With r2SCAN, we obtain for Zr3RhO (Cmcm) an ε″ (interband, 3 eV) of 11 and an ε″ (interband, 5 eV) of 10. Calculations on cubic F₁₂K₄NaZn₃ (Im-3m) with r2SCAN yield an ε″ (interband, 3 eV) of 1.4 and an ε″ (interband, 5 eV) of 0.00. With r2SCAN, we obtain for tetragonal manganese disilicide (P4/mmm) an ε″ (interband, 3 eV) of 11 and an ε″ (interband, 5 eV) of 20. With r2SCAN, we obtain for NiPt (Pmmn) an ε″ (interband, 0.5 eV) of 65, an ε″ (interband, 0.75 eV) of 50, an ε″ (interband, 1 eV) of 44, an ε″ (interband, 1.25 eV) of 39, an ε″ (interband, 1.5 eV) of 34 and an ε″ (interband, 2 eV) of 24. With r2SCAN, we obtain for tetragonal CoIn₅Sm (P4/mmm) an ε″ (interband, 3 eV) of 15 and an ε″ (interband, 5 eV) of 7.8. With r2SCAN, we obtain for tetragonal Ge₂Ir₂Mg (P4/nmm) an ε″ (interband, 3 eV) of 11 and an ε″ (interband, 5 eV) of 6.1. Calculations on tetragonal AuFe₅Pt₄ (P4/mmm) with r2SCAN yield an ε″ (interband, 0.5 eV) of 30, an ε″ (interband, 0.75 eV) of 20, an ε″ (interband, 1 eV) of 18, an ε″ (interband, 1.25 eV) of 22, an ε″ (interband, 1.5 eV) of 22 and an ε″ (interband, 2 eV) of 26. Calculations on LaRhGa2Al4 (P4/mmm) with r2SCAN yield an ε″ (interband, 3 eV) of 15 and an ε″ (interband, 5 eV) of 8.5. With r²SCAN+rVV10, we obtain for AgCu2GaTe4 (I-42m) an ε″ (interband, 3 eV) of 3.8 and an ε″ (interband, 5 eV) of 11. With r2SCAN, we obtain for tetragonal AuMn₂NRh (P4/mmm) an ε″ (interband, 0.5 eV) of 24, an ε″ (interband, 0.75 eV) of 18, an ε″ (interband, 1 eV) of 25, an ε″ (interband, 1.25 eV) of 24, an ε″ (interband, 1.5 eV) of 28 and an ε″ (interband, 2 eV) of 19. Calculations on Gd2VZnAs2O2 (P-4m2) with r2SCAN yield an ε″ (interband, 0.5 eV) of 12, an ε″ (interband, 0.75 eV) of 8.4, an ε″ (interband, 1 eV) of 6.9, an ε″ (interband, 1.25 eV) of 5.2, an ε″ (interband, 1.5 eV) of 2.1 and an ε″ (interband, 2 eV) of 2.5. Calculations on MnIr7 (Fm-3m) with r2SCAN yield an ε″ (interband, 3 eV) of 20 and an ε″ (interband, 5 eV) of 7.5.